Calculations on the (110) orthorhombic Mg₂Al₄Si₅O₁₈ surface (space group Cccm) (terminated by a half-occupied layer of Al₂Si₂ over 4 O, from the bulk band edges) with r²SCAN yield an ionization potential of 7.5 eV.

With HSE, we obtain for the (001) monoclinic W(PO₄)F surface (space group C2/c) (terminated by O over O and W, from the bulk band edges) an ionization potential of 7.9 eV.

With r²SCAN, we obtain for the (101) facet of tetragonal Sc₂VO₄(AsO₄) (space group I4̄m2) (terminated by Sc over 2 O, O and VO, from the bulk band edges) an ionization potential of 6.8 eV.

With HSE, we obtain for the (110) tetragonal GaCrTeO₆ surface (space group P4₂nm) (terminated by 3 O over Ga₂Cr₂Te₂O₆, from the bulk band edges) an ionization potential of 8.4 eV.

Calculations on the (110) tetragonal MgFeAlO₄ surface (space group P4₁22) (terminated by a half-occupied layer of Mg over FeAlO₃, from the bulk band edges) with HSE yield an ionization potential of 6.7 eV.

With HSE, we obtain for the (310) orthorhombic Cd₂BeO₃ surface (space group Cmc2₁) (terminated by O over Cd, from the bulk band edges) an ionization potential of 6.2 eV.

Calculations on the (112) tetragonal aluminum vanadate surface (space group I4̄) (terminated by a half-occupied layer of O over AlV, from the bulk band edges) with HSE yield an ionization potential of 9.7 eV.

With HSE, we obtain for the (001) monoclinic Cu₂ZnSiSe₃S surface (space group Cm) (terminated by a half-occupied layer of Cu over 2 Se, from the bulk band edges) an ionization potential of 5.1 eV.